PET-MAD-S 1.6 (machine-learned potential) predicts that a neutral vacant N site (next to 1 Al and 5 Sc) in Al2Sc3N5 (space group No. 12) (30 atoms per supercell, pure elements as reference) has a formation energy of 4.64 eV.
PET-OMat-S+D3(BJ) (machine-learned potential) gives a neutral Ga antisite on the In site in Ga3InTeSe3 (space group No. 156) (biaxial ε∥ = -0.75%, (0001) plane in the ordered lattice's basis, cell size 32 atoms, μi at pure-element values) a formation energy of -0.21 eV.
MACE-MPA-0 (machine-learned potential) predicts that a neutral vacant Cu site (site 1 of 2) in Al8Cu2RhTi (space group No. 89) (24 atoms per supercell, pure elements as reference) has a formation energy of 1.49 eV.
r2SCAN gives a neutral vacant As site (next to 4 Ga) in Ga3InAs4 (space group No. 38) (32 atoms per supercell, pure elements as reference) a formation energy of 3.84 eV.
PBE gives a neutral O self-interstitial in MgGeO3 (space group No. 155) (40 atoms per supercell, pure elements as reference) (remark: doubtful: it includes the strain energy of another functional's geometry) a formation energy of 2.68 eV.
r²SCAN+rVV10 gives neutral H at an interstitial site in Ni2SbTe2 (space group No. 194) (30 atoms per supercell, pure elements as reference) (remark: doubtful: it includes the strain energy of another functional's geometry) a formation energy of 0.79 eV.
vdW-DF-C09 gives neutral H at an interstitial site in MoNb2TiN4 (space group No. 10) (32 atoms per supercell, pure elements as reference) (remark: doubtful: it includes the strain energy of another functional's geometry) a formation energy of 1.29 eV.
PET-MAD-S 1.6 (machine-learned potential) predicts that a neutral Al vacancy in RuCuAl4 (space group P4/mmm) (24-atom cell, from the pure elements) has a formation energy of 1.68 eV.
PET-OMAD-S (machine-learned potential) gives a neutral N vacancy (next to 6 Sc) in Sc2GaAlN4 (space group R3m) (32-atom cell, from the pure elements) a formation energy of 4.37 eV.
PBEsol predicts that a neutral O self-interstitial in V3NbO8 (space group No. 65) (24 atoms per supercell, pure elements as reference) has a formation energy of 0.67 eV.
revPBE+D3(BJ) predicts that a neutral Ge self-interstitial in SnGeSSe3 (space group No. 156) (24 atoms per supercell, pure elements as reference) (remark: doubtful: it includes the strain energy of another functional's geometry) has a formation energy of -0.37 eV.
PET-MAD-S 1.6 (machine-learned potential) predicts that a neutral vacant N site (site 3 of 3) in W2Nb2CN3 (space group No. 6) (24 atoms per supercell, pure elements as reference) has a formation energy of 2.02 eV.